formula & system & functional & remark & ΔE_seg from a substitutional site in bulk CuAl2 (negative = attractive) [eV] \\
\hline
Mg-for-Al substitution at the (211) twin boundary in θ-CuAl2 & substituting on the most open Al site, one solute atom per 0.74 nm² & r²SCAN & not checked against measurements & -0.12 \\